Crystal	Symmetry	System	Functional	Remark	Result
SrPbTi2O6	P4mm	at 7.5 GPa	GGA-PBE	-	volume change -7.379 %
Pd3TeSe5	P31m	-	LDA	-	electronic density of states near the Fermi level (within about 0.2 eV) 0.401 states/eV per atom
ordered Si<sub>0.5</sub>Ge<sub>0.5</sub>	Imm2, #44	-	HSE06	-	computed min. direct gap 1.027 eV
AgBr<sub>2</sub>HMg	P2/m, #10	-	r²SCAN	-	computed energy gap 2.88 eV
O<sub>8</sub>Si<sub>2</sub>SnTi	C2, #5	keeping the SnSi<sub>2</sub>GeO<sub>8</sub> lattice	LDA	-	CBM effective mass 0.77 m_0
TiPbCSn	Pmm2	-	MACE-MPA-0 (machine-learned potential)	without LO-TO splitting	maximum zone-center phonon frequency (no LO-TO splitting) 485 cm⁻¹
ordered CdS<sub>0.2</sub>Se<sub>0.8</sub>	R-3m, #166	-	GGA-PBEsol	-	volume 21.9 Å³ per atom
BN<sub>3</sub>Sc<sub>2</sub>	P-3m1, #164	-	SevenNet-l3i5 (machine-learned potential)	-	elastic tensor component C<sub>11</sub> 149.3 GPa; elastic tensor component C<sub>12</sub> 323.2 GPa; elastic tensor component C<sub>13</sub> 116.5 GPa; elastic tensor component C<sub>33</sub> 365.6 GPa; elastic tensor component C<sub>44</sub> -6.55 GPa
CrNiTe2	P-3m1	+1.5% uniaxial strain along [11-20]	GGA-PBEsol	-	net spin moment 0.67 Bohr magnetons per atom
ordered CoGa<sub>0.5</sub>Al<sub>0.5</sub>	P4/mmm, #123	-	GGA-PBE	without LO-TO splitting	maximum zone-center phonon frequency (no LO-TO splitting) 350 cm⁻¹
Ga<sub>2</sub>In<sub>2</sub>SSe<sub>3</sub>	R3m, #160	-	PET-OMAD-S+D3(BJ) (machine-learned potential)	-	enthalpy of formation -0.48 eV/atom
Bi2IBr	Cm	+4.5% shear strain between [100] and [010]	PBE+D3(BJ)	-	CBM effective mass 0.24 m_0